Simulation summary

crystal  space group  system  method  mean electron effective mass [electron masses]  lab value
Li2HPSe4  P1, #1  -  DFT (PBEsol)  1.08  -
MoS2 (moly disulfide)  P-6m2, #187  pressurized to 2 GPa  DFT-LDA  0.53  MoS2 (P63/mmc): electron mass = 0.85 m_e (approximate, electron-doped surface layer, density of order 1e13 cm-2, ARPES)
SnZrO3  Amm2, #38  +1% equibiaxial strain in (010), other strain components zero  LMBJ  0.44  -
C7H8S  P2_1, #4  +3.6% equibiaxial strain in (010), other strain components zero  DFT-LDA  1.70  -